Computed values

formula & space group & theory & states at the Fermi level [per eV per atom] \\
\hline
La2Mn12GaGe11 & Cm & r2SCAN & 0.35 \\
CaAu3InAl & C2/c & r2SCAN & 0.34 \\